Calculated properties

formula	case	functional	A(¹³C) principal value (smallest in magnitude) [MHz]	principal ¹³C hyperfine coupling constant of intermediate magnitude [MHz]	largest-magnitude principal component of the carbon-13 HFC tensor [MHz]	core spin-polarisation contribution to the ¹³C Fermi contact term [MHz]
cubic diamond (C)	(H_i + Mg_C) complex, charge 0, spin 1/2, about Cs symmetry, nucleus: C with 4 C at 1.46 to 1.56 Å, 1.46 Å from the atom with the most spin, mean of 2 alike	DFT-HSE06	-9.22	-12.7	-14.0	0.41